Formula & Method & Remark & Areal carrier density [10¹²/cm²] & ⟨Φ$_{B}$⟩ [eV] & Lowest buckling distance among the nitride planes [Å] & 2D electron gas depth [Å] & sub-band splitting [eV] \\
\hline
NbN-gated AlN/GaN heterojunction at +0% strain with ten AlN monolayers and In in atomic layer 4 of the channel & PBE & planes in order from the GaN & 28.5 & 1.58 & 0.57 & 7.80 & 1.00 \\